DFT-r2SCAN gives FeMn<sub>4</sub>Ge<sub>3</sub> (P6<sub>3</sub>22) (elements: metals) an energy of the cheapest swap of two unlike atoms of 0.07 eV. band alignment in G0W0 (on r2SCAN's bands) gives a (100)-oriented MoCaO<sub>4</sub> surface (I4<sub>1</sub>/amd) an ionisation energy by G0W0 of 9.45 eV and an electron affinity by G0W0 at the most stable face of 2.98 eV.